Calculated properties

Formula & Space group & Method & Remark & Result \\
\hline
tetragonal intermetallic SrNiAuSn$_2$ & #129 & r2SCAN meta-GGA & - & NN Ni–Sn separation 2.51 Å; NN Au–Sn separation 2.80 Å; NN Sr–Sn separation 3.43 Å \\
monoclinic cobalt americium oxide (Co$_4$AmO$_8$) & #12 & r²SCAN+U & - & plasma energy ħω_p 0.59 eV; Fermi velocity v$_F$ (rms) 0.73 ×10⁵ m/s; ρ$_0$ × λ 110 ×10⁻¹⁶ Ω m²; ħω_p,min 0.51 eV; ω$_p$,max 0.63 eV; resistivity × MFP along the best axis 95.6 ×10⁻¹⁶ Ω m² \\
monoclinic strontium rhodium phosphide (Sr$_3$Rh$_3$P) & #12 & r2SCAN meta-GGA & - & formation energy per atom -0.6 eV per atom \\
cubic intermetallic CaLaZn$_2$ & #225 & r2SCAN meta-GGA & - & ε$_1$ at 633 nm -3.9; imaginary part of the dielectric constant at a wavelength of 633 nm 21 \\
triclinic MoSeS$_3$Cl & #2 & r²SCAN + SOC & - & valence-band spin-splitting energy 0.00 meV; valence-band spin-splitting strength α$_v$ 0.00 eV Å; conduction-band spin splitting Δ$_c$ 0.00 meV; conduction-band spin-splitting coefficient α 0.00 eV Å \\
monoclinic thulium phosphide (TmP$_5$) & #11 & HSE06 hybrid DFT & 4f levels left out & calculated direct band gap 1.31 eV \\
Fe4CoPtSi2 & P-4m2 & r2SCAN meta-GGA & - & Fe 3d PDOS at E$_F$ (states/eV/Fe atom) 0.17; Co 3d PDOS at E$_F$ (states/eV/Co atom) 0.14; Pt 5d PDOS at E$_F$ (states/eV/Pt atom) 0.14; Si 3p PDOS at E$_F$ (states/eV/Si atom) 0.20 \\
Tl2(OH)Br & P21/m & r²SCAN+rVV10 & - & effective mass of electrons along the crystallographic b axis 0.22 m₀; effective mass of electrons at an angle of 3° to the crystallographic c axis 0.34 m₀; electron eff. mass (3° off the (100) normal) 0.47 m₀ \\